{"compound": "HfCo2", "space_group": "Fd-3m", "system": "ε_biax = -0.5% in the (001) plane", "method": "MACE-MPA-0 (machine-learned potential)", "strain energy [meV/atom]": 0.440, "mean in-plane stress σ∥ (positive = tensile) [GPa]": -1.044}